| Crystal | Space group | System | Theory | Remark | Result | measured |
|---|---|---|---|---|---|---|
| PtPd6Au | P4/mmm, no. 123 | substitutional copper impurity at the platinum site, 1 of 4 replaced | HSE | doubtful: it includes the strain energy of another functional's geometry | substitutional energy -0.51 eV | - |
| Zr3Au | P4/mmm | - | GGA-PBEsol | doubtful | mean Fermi velocity ⟨v_F⟩ 2.847 10⁵ m/s | - |
| Li2TiF6 (lithium hexafluorotitanate) | P-31m, no. 162 | neutral missing lithium atom, supercell of 27 atoms | TASK | - | M_tot per cell 1.001 μB; largest local magnetic moment (spin contribution) 0.154 μB | - |
| Mg3Y3CuGe2(10-10) surface | P-62m, no. 189 | slab thickness = 12.4 Å | WC | - | density of states N(E) averaged over approximately E_F ± 0.2 eV 0.492 states/eV per atom | - |
| Cs5AuAs2 | R-3m, no. 166 | - | SOGGA11 | - | elastic stiffness constant C44 2.42 GPa; Hill-averaged Poisson ratio 0.409; speed of sound (longitudinal, polycrystalline) 1.545 km s⁻¹; v_t (polycrystal) 0.607 km s⁻¹; elastic-constant Debye temperature T_D 55.11 K | - |
| Pt2Cu | C2/m, no. 12 | - | HSE | - | density of states N(E) averaged over approximately E_F ± 0.4 eV 0.526 states/eV per atom | - |
| WV3Se8 | Cm, no. 8 | sheet, 2L | r2SCAN+D3(BJ) | - | net spin moment 0.23 Bohr magnetons per atom | - |
| ilmenite lithium niobate | - | substitutional scandium impurity at the niobium site, 1 of 8 replaced | HSE | - | calculated maximum gap around the Fermi energy 3.522 eV; calculated gap between the highest occupied and lowest unoccupied levels 0.587 eV; M_tot per cell 2 μB; largest local magnetic moment (spin contribution) 0.580 μB | undoped LiNbO3 (R3c): optical gap 3.7 eV (298 K) |